{"formula": "amorphous Si69Zr24B7 oxynitride with 30% N", "xc": "r²SCAN+rVV10", "remark": "a learned potential made the glass", "harmonic specific heat at 100 K [J/g·K]": 0.208, "harmonic specific heat at 150 K [J/g·K]": 0.333, "harmonic specific heat at 200 K [J/g·K]": 0.441, "harmonic specific heat at 250 K [J/g·K]": 0.531, "harmonic specific heat at room temperature [J/g·K]": 0.606, "harmonic specific heat at 400 K [J/g·K]": 0.717}
{"formula": "a-(Ga0.74Al0.26)2O3", "xc": "r²SCAN+rVV10", "remark": "a learned potential made the glass; this method failed its lab check; its conductivities tend to be low", "kAF (T = 600 K) [W m-1 K-1]": 1.12}
{"formula": "amorphous germanium-arsenic-selenium (14 at.% Ge, 22 at.% As and 64 at.% Se)", "xc": "r²SCAN+rVV10", "remark": "a learned potential made the glass; this method failed its lab check; its conductivities tend to be low", "kAF (T = 100 K) [W m-1 K-1]": 0.123, "kAF (T = 150 K) [W m-1 K-1]": 0.132, "kAF (T = 200 K) [W m-1 K-1]": 0.136, "kAF (T = 250 K) [W m-1 K-1]": 0.138, "kAF (T = 400 K) [W m-1 K-1]": 0.140, "kAF (T = 500 K) [W m-1 K-1]": 0.141}
{"formula": "amorphous Al71Ti29 oxide", "xc": "r²SCAN+rVV10", "remark": "a learned potential made the glass", "minimum thermal conductivity κ_min at room temperature from the Cahill model [W m-1 K-1]": 1.4, "Cahill-Pohl lower limit to the thermal conductivity at high T [W m-1 K-1]": 1.8, "vL [km/s]": 7.72, "shear wave velocity [km/s]": 4.19}
{"formula": "a-Si18.8La12.7Al4.7O63.8", "xc": "r²SCAN+rVV10", "remark": "a learned potential made the glass; this method failed its lab check; its conductivities tend to be low", "kAF (T = 100 K) [W m-1 K-1]": 0.357, "kAF (T = 150 K) [W m-1 K-1]": 0.476, "kAF (T = 200 K) [W m-1 K-1]": 0.559, "kAF (T = 250 K) [W m-1 K-1]": 0.617, "kAF (T = 400 K) [W m-1 K-1]": 0.719, "kAF (T = 500 K) [W m-1 K-1]": 0.755}
{"formula": "a-Ti18.7Ta12.5O68.8", "xc": "r²SCAN+rVV10", "remark": "a learned potential made the glass", "harmonic specific heat at 100 K [J/g·K]": 0.167, "harmonic specific heat at 150 K [J/g·K]": 0.259, "harmonic specific heat at 200 K [J/g·K]": 0.332, "harmonic specific heat at 250 K [J/g·K]": 0.387, "harmonic specific heat at room temperature [J/g·K]": 0.428, "harmonic specific heat at 400 K [J/g·K]": 0.482}
{"formula": "amorphous Si58Y42 oxynitride with 9% N", "xc": "a learned potential", "density [g cm⁻³]": 3.653, "number density of atoms [atoms/nm³]": 73.940, "average cation CN": 5.083}
{"formula": "amorphous tin-germanium-antimony-selenium (5 at.% Sn, 22 at.% Ge, 14 at.% Sb and 59 at.% Se)", "xc": "r²SCAN with HSE06's shift", "remark": "a learned potential made the glass", "n at 1550 nm": 3.014}
{"formula": "a-Si27.9La8.8O51.9N11.4", "xc": "r²SCAN+rVV10", "remark": "a learned potential made the glass", "density [g cm⁻³]": 3.54}
{"formula": "a-Si16.9B10.2P6.8O66.1", "xc": "r²SCAN+rVV10", "remark": "a learned potential made the glass", "harmonic specific heat at 100 K [J/g·K]": 0.277, "harmonic specific heat at 150 K [J/g·K]": 0.425, "harmonic specific heat at 200 K [J/g·K]": 0.554, "harmonic specific heat at 250 K [J/g·K]": 0.665, "harmonic specific heat at room temperature [J/g·K]": 0.760, "harmonic specific heat at 400 K [J/g·K]": 0.910}
{"formula": "a-Hf11.4Ta10.4Si9.8O68.4", "xc": "r²SCAN", "remark": "a learned potential made the glass", "low-frequency dielectric constant": 11.493}
{"formula": "a-Ti16.3Ta7.7Te8O67.9", "xc": "r²SCAN+rVV10", "remark": "a learned potential made the glass; this method failed its lab check; its conductivities tend to be low", "kAF (T = 600 K) [W m-1 K-1]": 0.962}
{"formula": "a-IZO (In:Zn = 94:6)", "xc": "r²SCAN+rVV10", "remark": "a learned potential made the glass", "density [g cm⁻³]": 6.79}
{"formula": "amorphous germanium-antimony-tellurium-sulfur (9 at.% Ge, 15 at.% Sb, 56 at.% Te and 20 at.% S)", "xc": "r²SCAN+rVV10", "remark": "a learned potential made the glass", "harmonic specific heat at 100 K [J/g·K]": 0.183, "harmonic specific heat at 150 K [J/g·K]": 0.209, "harmonic specific heat at 200 K [J/g·K]": 0.221, "harmonic specific heat at 250 K [J/g·K]": 0.228, "harmonic specific heat at room temperature [J/g·K]": 0.232, "harmonic specific heat at 400 K [J/g·K]": 0.237}
{"formula": "amorphous tin-silicon-tellurium (15 at.% Sn, 46 at.% Si and 39 at.% Te)", "xc": "r²SCAN", "remark": "a learned potential made the glass", "low-frequency dielectric constant": 19.763}
{"formula": "a-(Si0.95Zr0.05)O2", "xc": "r²SCAN+rVV10", "remark": "a learned potential made the glass; this method failed its lab check; its conductivities tend to be low", "diffuson thermal conductivity (Allen-Feldman) at room temperature [W m-1 K-1]": 0.883, "thermal diffusivity at room temperature [mm²/s]": 0.533}